DFT results

At the SevenNet-l3i5 (machine-learned potential) level, PbSrTi2O6 in P4mm shows a minimum optical phonon frequency ω_min at the Γ point (imaginary modes negative) of -73.82 cm-1.